When AlGaSb2 [P-4m2] is calculated with SCAN (remark: doubtful: it includes the strain energy of another functional's geometry), the ΔE_mix vs. F-43m GaSb and F-43m AlSb is 3.707 meV atom⁻¹.